Computed values

Cr₂PdTe₆ (P3̄1m), at 2 GPa; DFT-LDA; D(E) averaged from about 0.2 eV below to about 0.2 eV above EF: 0.455 states/eV per atom; spin polarization around the Fermi energy: 37.17 %; largest local magnetic moment (spin contribution): 2.465 Bohr magnetons
Ti₃Ru₅ (Cmmm); BEEF-vdW; D(E) averaged from about 0.2 eV below to about 0.2 eV above EF: 1.013 states/eV per atom
MgGa₆Al (P4/mmm), at 2.5 GPa; OFR2; D(E) averaged from about 0.2 eV below to about 0.2 eV above EF: 0.363 states/eV per atom
Zr₅Te₄ (I4/m), -1.5% biaxial strain in the (001) plane; r²SCAN; D(E) averaged from about 0.2 eV below to about 0.2 eV above EF: 0.551 states/eV per atom; strain energy per atom: 4.968 meV per atom; half-trace of the in-plane stress tensor (compression negative): -2.151 GPa